a regular Sn-Al bond with added F near the interface of amorphous Al2O3 on SnO(001), 0.7 Å into the SnO from interface 1; HSE06+D3(BJ) (remark: one site in one model; shallow levels aren't counted; the passivant doesn't stay bonded at the defect); stable charge state for EF from EV to EC in SnO -1 e